DFT results

- glassy ZrO2, one triplet O2 molecule, at the bottleneck of one simulation cell, centered 1.53 Å from the nearest atom of the unperturbed glass, shortest guest–host contact O···Zr 2.12 Å: rev-vdW-DF2 on r2SCAN+rVV10 geometries (remark: not checked against measurements; a learned potential made the glass; bonds of the glass change; the search can miss sites where the gas takes an electron or reacts; for the intact gas, which may also react with the glass; the gas reacts beyond the saddle; a lower path may be missing; the gas is partly an ion, which semilocal DFT favours; some of the gas's spin passes to the glass) barrier to diffusion (highest point of the easiest path through the glass, relative to the lowest site) 3.29 eV
- gas-phase reaction SiHCl3 + PH3 → PH2SiCl3 + H2: transition-state theory with Eckart tunneling on ωB97M-V//ωB97X-D3(BJ) (remark: this method missed its lab check on rates) log10 of the rate constant in cm³ molecule⁻¹ s⁻¹ (100 °C, high-pressure limit) -46.3, log10 of the rate constant in cm³ molecule⁻¹ s⁻¹ (200 °C, high-pressure limit) -39.7, log10 of the rate constant in cm³ molecule⁻¹ s⁻¹ (300 °C, high-pressure limit) -35.1, log10 of the rate constant in cm³ molecule⁻¹ s⁻¹ (400 °C, high-pressure limit) -31.9
- a-In–Ga–Zn–O with cation ratio In:Ga:Zn = 1:3:6, O atom (neighbours Ga at 1.86 Å (which has 4 O), Zn at 1.91 Å (4 O), Zn at 2.00 Å (4 O), Zn at 2.14 Å (5 O); 3.31 Å from the defect) at an O vacancy with one H 3.7 Å away (charge -1; as H on metal; the missing O was bonded to 1 Ga and 3 Zn; the metals nearest to the vacant site are Ga at 1.3 Å, Ga at 1.7 Å, Zn at 2.3 Å, Zn at 3.3 Å and Zn at 3.4 Å): LAK ΔSCF on r2SCAN geometries (remark: not checked against measurements; a learned potential made the glass; metals trap two of the electrons, and in HSE06 such forms are almost never as stable as charge +1; without the cell's charged background, about 0.2 eV higher per unit of positive charge) core-level O 1s binding-energy shift (relative to its element's mean in the defect-free film) -0.03 eV
- Ge-I, In–Si complex (In_{Ge}–Si_{Ge}), at the measured lattice, charge -1, C3v symmetry, local vibrational mode: the 2nd highest of 2, mainly a stretch of In-Si: GGA-PBEsol harmonic wavenumber (64-site cell, one k-point) 357 cm-1
- MgZnSe2 (magnesium zinc selenide) (P-4m2, #115), Y on the Mg site (Y_{Mg}), alloy with an ordered atomic arrangement: r2SCAN+rVV10 distance from the Y atom to its nearest neighbour, Se (charge +1) 2.73 Å, displacement of the Y atom from the lattice site (charge +1) 0.02 Å
- cuprite (Cu2O), Cl–Cl complex (Cl_{O}–Cl_{O}), lowest-energy configuration for each charge state: HSE (remark: the supercell may bias an open shell's anisotropy; it may have changed its form; not checked against measurements) transition level above the valence band top at a hydrostatic volume change of +1.5% (+1/0) 1.173 eV, transition level above the valence band top at +2% biaxial strain in the (001) plane in the most favourable orientation (+1/0) 0.937 eV
- HfSiO4 (I41/amd), P on Si's site next to a vacancy of Hf, in its lowest form at each charge: HSE (remark: not checked against measurements) lowest principal value of the elastic dipole (positive if it expands the crystal) (charge -1, Fermi level at the valence band top) -0.1 eV, middle principal value of the elastic dipole (positive if it expands the crystal) (charge -1, Fermi level at the valence band top) 7.5 eV, highest principal value of the elastic dipole (positive if it expands the crystal) (charge -1, Fermi level at the valence band top) 12.9 eV
- amorphous In-Ga-Zn oxide (In:Ga:Zn = 10:1:1), O atom (bonded to 3 In at 2.01 to 2.11 Å), defect-free, quenched sample 7: r²SCAN (remark: such values missed their lab check; a learned potential made the glass) quadrupole coupling C_Q of ¹⁷O -2.08 MHz, field-gradient asymmetry η 0.71
- w-Al0.75Sc0.25N with 6.25% Hf and 2.08% compensating vacancies on the cation sublattice, (0001) epitaxial film, biaxial strain of -3%, alloy modelled by one Al32Sc12Hf3N48 SQS, spatially uniform P reversal passing through hexagonal BN-like layers: GGA-PBEsol (remark: the same calculation in r2SCAN+rVV10 missed its lab check; real films switch at far lower fields) intrinsic coercive field from the path's steepest slope (forward) 28.5 MV/cm, intrinsic coercive field from the path's steepest slope (backward) 29.1 MV/cm
- Mg3CdTe4 (magnesium cadmium telluride) (P-43m, #215), C interstitial (C_{i}), alloy with an ordered atomic arrangement: DD-RSH-CAM (remark: a lower state may be missing; spin-orbit coupling matters here, and is left out; this method missed its lab check) transition level above valence band (+3/+1) 0.47 eV, transition level below conduction band (+3/+1) 2.89 eV, transition level above valence band (+1/0) 1.24 eV, transition level below conduction band (+1/0) 2.12 eV, transition level above valence band (0/-1) 2.32 eV, transition level below conduction band (0/-1) 1.03 eV
- Fe (Im-3m, #229), brittle cleavage along a (100) sheet of Sn solutes occupying Fe lattice sites, Γ_Sn = 3.22 nm⁻² (1 per 4 primitive 2D cells), cell charge q = 0, cleavage between atomic planes spaced by 1.39 Å, pre-cleavage state with Sn in the host: GGA-PBEsol Bader charge of Sn 0.18 e, shortest Sn-Fe distance 2.538 Å, magnetic moment of Sn 0.12 μB, expansion normal to the sheet 0.21 Å
- HfZrO4 (hafnium zirconium oxide) (P2_1, #4), Ta on the Hf site (Ta_{Hf}), alloy with an ordered atomic arrangement: DD-RSH-CAM (remark: a further charge may be stable; the carriers may be the host's own; a charge may not be stable; this method missed its lab check) lowest stable charge -5 e
- the reaction CH3CH2NCH2* → CH2CH2NCH2* + H* on Al-terminated Ni2Al3(10-11): harmonic transition-state theory on RPBE//rev-vdW-DF2 log10 of the forward rate constant in s⁻¹ (200 °C) -6.3, log10 of the forward rate constant in s⁻¹ (300 °C) -3.0, log10 of the forward rate constant in s⁻¹ (400 °C) -0.8, log10 of the backward rate constant in s⁻¹ (300 °C, per site at unit coverages) -0.8, log10 of the reaction probability per collision from the gas (300 °C) -6.7
- crystalline ZnSe (F-43m) containing 6.25 Sb_Se impurities per hundred Se sites (1.4×10²¹ cm⁻³), without spin-orbit coupling, periodic arrangement of neutral dopant atoms, undoped bulk r2SCAN cell dimensions: TASK on r2SCAN geometries (remark: not checked against measurements; its carriers are neither clearly free nor bound; the valence band edge is ill-defined) theoretical mean energy of the majority-spin Sb p level in the gap (above the valence band edge) 0.17 eV, theoretical bottom of the majority-spin Sb p level in the gap (above the valence band edge) -0.07 eV, theoretical top of the majority-spin Sb p level in the gap (above the valence band edge) 0.48 eV, filling of the majority-spin Sb p level in the gap 93 %, share on Sb of the majority-spin Sb p level in the gap 39 %
- bare Rh(111) surface, ordered monolayer of the thiol C6H5F9S (R-SH → RS* + ½ H2, R = 1H,1H,2H,2H-perfluorohexyl): optB88-vdW on rev-vdW-DF2 geometries (remark: not checked against measurements; a small difference, which magnifies errors) reaction energy per added molecule (on going from 2.30 to 2.68 per nm², negative if favourable) -3.4 eV, reaction energy per added molecule (on going from 2.68 to 3.22 per nm², negative if favourable) -2.8 eV
- third transition state in the aqueous oxidation of the Ge-Si bond of Ge(OH)2F-SiH3 (a cluster model of SiGe) by HO2⁻, 3 further explicit waters, etchant at 1 mol/L, multistep oxidation; at this point: Ge-O forms, Ge-Si breaks, O-O breaks and H transfer: ωB97M-V/SMD//B3LYP-D4 Ge-Si Wiberg bond order (bond to the leaving group) 0.35, intrinsic atomic orbital charge on the central Ge 1.10 e, intrinsic atomic orbital charge on the leaving Si 0.83 e, Ge-O Wiberg bond order (forming bond) 0.21
- elementary step CH3CH2OH* → CH3CH2O* + H* on the Ir(111) surface precovered by 2.5 Me-amd nm⁻², 1.61 nm² cell, Me-amd: N,N'-dimethylacetamidinate: rev-vdW-DF2 (remark: this method missed its lab check on clean surfaces' barriers; any barrier to entering the layer is left out) energy of the transition state relative to the gas-phase reactant -0.13 eV
- HfB2 (P6/mmm), Cr migration by the vacancy mechanism, on Hf's site, paired with a vacancy of Hf: optB86b-vdW on r2SCAN geometries (remark: not checked against measurements; activation energies built on it missed their lab check) migration barrier (within the (001) plane) 5.53 eV, upper bound on the migration barrier (in all three dimensions) 8.70 eV, top of the highest hop in which the guest moves (above the lowest guest-vacancy pair) 3.78 eV
- clean Mo(110) surface, band of the scissor of CH2 bonded to C and three Mo (one mode per cell) at the reacting site before the step Et* + H* → C2H6 (earlier: C2H6 dissociates at a bond to H), cell covering 1.1 square nanometres: r2SCAN+rVV10 (remark: such values missed their lab check in r2SCAN+rVV10) harmonic wavenumber 1322 cm-1, harmonic wavenumber with D in place of H 994 cm-1
- P_Si point defect near the Si4O5N2/Si(001) interface, at a depth of 1.0 Å in the Si from interface 1: HSE (remark: one site in one model; a metastable level; this method missed its lab check) transition level above valence band of Si (0/-1) 1.10 eV
- amorphous In-Zn oxide (In:Zn = 1:3), O atom (bonded to 1 In and 3 Zn; 3.63 Å from the defect) at an O vacancy (charge 0; the missing O was bonded to 2 In and 1 Zn; nearest metals In at 2.0 Å, In at 2.1 Å, Zn at 2.6 Å, Zn at 2.8 Å and Zn at 3.4 Å): HSE06 on r2SCAN geometries (remark: such values missed their lab check; a learned potential made the glass; it may ionize in a larger cell; the sign means little, as η is near 1) quadrupole coupling C_Q of ¹⁷O 2.84 MHz
- parallel bilayer of GaSe-type AlSe on ZrS2 in AbC AbbA stacking, stacking listed bottom to top, anions in uppercase, layers strained to a common in-plane lattice constant: optB86b-vdW (remark: not checked against measurements; sensitive to the choice of valence shells) interlayer spacing between the facing atomic planes 3.061 Å
- Aurivillius-phase SrBi2Ta2O9 (Cmc21), interstitial N: r2SCAN with HSE06 band edges (remark: a lower state may be missing) highest stable charge 5 e, lowest stable charge -3 e
- Ru(tmm)(CO)3 adsorbed on Al-terminated RuAl(100) precovered with 14.9 Al per nm², 1.61 nm² cell, tmm: trimethylenemethane: rev-vdW-DF2 (remark: this method missed its lab check on clean surfaces; the surface itself rearranges; an adsorbed state may be short-lived; the layer is metastable) adsorption energy (negative if bound) -2.29 eV
- a-In–Ga–Zn–O with cation ratio In:Ga:Zn = 1:1:2, Zn atom (bonded to 4 O; 3.79 Å from the defect) at an O vacancy (charge +2; the missing O was bonded to 2 In and 2 Zn; nearest metals Zn at 2.3 Å, In at 2.3 Å, In at 2.4 Å, Zn at 2.9 Å and Zn at 3.2 Å): r²SCAN (remark: not checked against measurements; a learned potential made the glass; includes a lasting rearrangement of the glass; without the cell's charged background, about 0.2 eV higher per unit of positive charge; with the core hole its sign may differ) initial-state Zn 1s binding-energy shift (relative to its element's mean in the defect-free film) 0.15 eV, initial-state Zn 1s binding-energy shift (relative to the same atom without the defect) 0.28 eV
- all-amorphous Al2O3-on-InGa3Zn2O8 stack, In atom (bonded to 6 O at 2.06 to 2.43 Å; 2.4 Å from the defect's centre; 5.3 Å into the amorphous InGa3Zn2O8 from the other interface) at an O vacancy (charge +2; 6.5 Å into the amorphous InGa3Zn2O8 from the interface) in a stack: HSE06 ΔSCF (remark: atoms' shifts narrowly missed their lab check; one small model of the interface; includes a wider rearrangement of the stack; atoms move off their sites) core-level In 3d binding-energy shift (relative to the same atom without the defect) 0.47 eV
- gas-phase dissociative ionization e⁻ + SbMe2(NEtMe) → SbMe2⁺ + NEtMe + 2 e⁻: ωB97M-V//ωB97X-D3(BJ) (remark: not checked against measurements) thermochemical threshold energy at 0 K 9.66 eV
- amorphous Ga-Zn oxide (Ga:Zn = 1:2), Zn atom (bonded to 4 O; 3.36 Å from the defect) (the lower in coupling of 2 such) at an O vacancy holding one H (charge +1; as H on metal; the missing O was bonded to 1 Ga and 3 Zn; nearest metals Ga at 1.7 Å, Zn at 2.2 Å, Zn at 2.3 Å, Zn at 2.6 Å and Zn at 3.4 Å): r²SCAN (remark: such values missed their lab check; a learned potential made the glass) quadrupole coupling C_Q of ⁶⁷Zn -14.1 MHz, field-gradient asymmetry η 0.26
- wz-GaN:Mg,W with 12.5% Mg and 4.17% W as percentages of all cation sites, fully relaxed, single Ga40Mg6W2N48 SQS, single domain: GGA-PBEsol (remark: not checked against measurements) piezoelectric constant e33 0.94 C/m², piezoelectric constant e31 -0.42 C/m², piezoelectric constant e15 -0.26 C/m², piezoelectric constant e31,f of a clamped film -0.71 C/m²
- Al(CH3)3Cl adsorbed on Al-terminated D023-ZrAl3(110): RPBE//rev-vdW-DF2 (remark: the same calculation in rev-vdW-DF2 missed its lab check) formation energy (against Al(s), CH4(g), HCl(g) and H2(g)) 0.64 eV
- pristine (110) surface of rutile TiO2, ordered monolayer of the sulfonic acid C18H38O3S (R-SO3H → RSO3* + H*, R = octadecyl, H* on a surface anion): BEEF-vdW on rev-vdW-DF2 geometries (remark: not checked against measurements; sensitive to the slab's thickness; a small difference, which magnifies errors; at one density or more, not every molecule is bonded to the surface; at one density or more, protons moved, so the layer isn't quite the equation's product) reaction energy per added molecule (on going from 3.49 to 5.23 per nm², negative if favourable) -1.2 eV
- intermetallic Al3Hf (I4/mmm, #139), unsupported 1.11-nm-thick nanosheet with (001) faces, made, D0₂₂ structure, 5 atomic layers, Al-terminated on both faces: PBEsol on rescaled r2SCAN geometries density of states at the Fermi level 0.361 states/(eV atom)